DFT results

compound & symmetry & theory & result \\
\hline
HgCu$_{2}$SiS$_{2}$Se$_{2}$ & Fmm2 & PBEsol & enthalpy of formation -0.36 eV/atom \\
MgCd2ZnS4 & Pmm2 & r2SCAN & direction-averaged hole mass m$_{h}$ (harmonic mean) 0.464 m0 \\